DFT results

crystal	symmetry	case	method	remark	result
La2Se2HF	P-6m2, No. 187	-	SCAN	-	mean atomic volume 20.5 Å^3/atom
GaRh7	Fm-3m, No. 225	-	AM05	-	N(E) within ~0.2 eV of EF 1.017 states/eV per atom
Bi2Te2O7	C2/m, No. 12	-1% uniaxial deformation along [100]	DFT-PBEsol	-	energy relative to the unstrained structure 0.563 meV atom⁻¹; σ (uniaxial, tension positive) -1.098 GPa
AgLaSeS	P3m1, No. 156	-	HSEsol	without LO-TO splitting	highest optical phonon frequency at Γ 306 1/cm
BaPdSiGe2	I4mm	+3% biaxial strain in the (100) plane	DFT-PBEsol	without LO-TO splitting	highest optical phonon frequency at Γ 271 1/cm
Zn7Rh	Fm-3m	-	OFR2	-	mean atomic volume 13.5 Å^3/atom
TiZrTa2Ge2	I4mm	-	DFT-r2SCAN	-	min. optical phonon freq. at Γ (imag. as negative) 116.2 1/cm
Pb2AsI	R3m	on the lattice of Ca2AsI	DFT-PBEsol	-	N(E) within ~0.2 eV of EF 0.058 states/eV per atom
GaV2	I4/mmm, No. 139	-	PET-MAD-S 1.6 (machine-learned potential)	-	elastic modulus C44 84.43 GPa; VRH Poisson's ratio 0.335; polycrystalline longitudinal sound velocity 5.703 km s⁻¹; S-wave velocity of the polycrystalline material 2.840 km s⁻¹; θD from elastic constants 396.0 K
ZrTe2 (zirconium ditelluride)	R-3m, No. 166	-	rVV10	-	N(E) within ~0.2 eV of EF 0.303 states/eV per atom; mean magnitude of the group velocity on the Fermi surface 4.527 10⁵ m/s
Mg2HgZnTe4	Pmm2	+1.6% biaxial strain in the (100) plane, other dimensions held	DFT-PBEsol	doubtful	total (electronic + ionic) dielectric constant 12.2
ZrSnNa2Se2S2	P2/m, No. 10	-	DFT-HSE06	doubtful: the gap is so narrow that the bands may be inverted	electron band mass 0.53 m_0